Computed values

GLLB-SC gives Cu2CdSiSe4 (Pmn21, No. 31) (uniaxially strained by -1% along [100]) a calculated lowest direct bandgap of 1.528 eV.
HISS gives CrB-type yttrium monosilicide (Cmcm, No. 63) (remark: without LO-TO splitting) a highest optical phonon frequency at Γ of 357 1/cm.
PBEsol+SOC gives CoCu5 (P4/mmm, No. 123) a density of states within about 0.2 eV of the Fermi energy of 0.613 states/eV per atom, a maximum local spin moment of 1.637 Bohr magnetons and a maximum absolute m_orb over all atomic sites of 0.098 Bohr magnetons.
MACE-MPA-0 (machine-learned potential) predicts that AuInTe2 (R3m, No. 160) has a formation energy of -0.25 eV per atom.
PBEsol predicts that Sc2AlO (P63/mmc, No. 194) has an electrical resistivity at 300 K of 17.9 micro-ohm cm.
r2SCAN gives CsMgBeCl5 (P1, No. 1) an arithmetic mean of the Voigt and Reuss shear moduli of 5.50 GPa, an E_VRH of 13.85 GPa, a Γ-point frequency of the computational cell's topmost phonon branch of 634.9 1/cm, a VRH Poisson's ratio of 0.260, an isotropic aggregate VP of 2.612 km s⁻¹ and a S-wave velocity of the polycrystalline material of 1.487 km s⁻¹.
r2SCAN predicts that CsH2As (Amm2, No. 38) has a volume of 24.0 A^3/atom.
MS2 predicts that Na2HgSiS4 (I-42m, No. 121) has a hole eff. mass (directional harmonic avg.) of 1.397 mₑ.
PET-MAD-S 1.6 (machine-learned potential) gives B3N2P (I-4m2) (at 9 GPa) a lowest Γ-point phonon frequency excluding acoustic modes (imaginary reported as negative) of 378.4 1/cm.
PET-OMat-S+D3(BJ) (machine-learned potential) predicts that ε-indium(II) selenide ((0001) in-plane biaxial strain of -1.2%) has a volume of 28.9 A^3/atom.
LDA predicts that Zn4SSe3 (P-43m, No. 215) (under 2 GPa) has a calculated lowest direct bandgap of 1.554 eV.
HSE06 gives Gd3YO4F4 (Cm, No. 8) a volume of 13.7 A^3/atom.
HSE06 predicts that TiNH (F-43m, No. 216) has a volume of 8.3 A^3/atom.
HSE06 predicts that Sc2InGaN4 (Amm2, No. 38) (uniaxially strained by -2.4% along [100]) has a calculated band gap of 2.50 eV.
r2SCAN predicts that BaRuAs (P4/nmm) has a D_calc of 5.949 g/cm³, an average distance from each atom to its closest neighbor of 2.748 Å, an a of 4.199 Å, a length of lattice vector c of 9.919 Å and an average nearest-neighbor distance at the 10-coordinate Ba site of 3.582 Å.
r2SCAN gives La3ScS4 (Cmmm) (on the lattice of La3YS4) a density of states within about 0.2 eV of the Fermi energy of 0.566 states/eV per atom.
r2SCAN predicts that LiZnPO4 (I-4) (+1% uniaxial strain along [100], other dimensions held) (remark: without LO-TO splitting) has a highest optical phonon frequency at Γ of 1023 1/cm.
r2SCAN predicts that digallium pentatelluride (I4/m, No. 87) (uniaxially strained by +2.25% along [100]) (remark: without LO-TO splitting) has a highest optical phonon frequency at Γ of 233 1/cm.
HSE06 predicts that Ti3V2CrN6 (C2/m) has a net spin moment of 0.43 μB/atom.
vdW-DF-cx gives silicon ditelluride (Ibam, No. 72) ((001) in-plane biaxial strain of +0.75%) a strain-induced change in total energy of 0.437 meV per atom and a mean in-plane stress σ∥ (positive = tensile) of 0.289 GPa.
PBEsol predicts that InGa3PSb3 (Amm2, No. 38) has a volume of 27.8 A^3/atom.
LDA predicts that Zr2MoC (P-6m2, No. 187) has a density of states within about 0.2 eV of the Fermi energy of 1.038 states/eV per atom.
MN15-L gives SrAg2Te2 (I4/mmm) a hole eff. mass (directional harmonic avg.) of 0.457 mₑ.
r2SCAN gives Si4S7O (P1) (remark: without LO-TO splitting) a highest optical phonon frequency at Γ of 998 1/cm.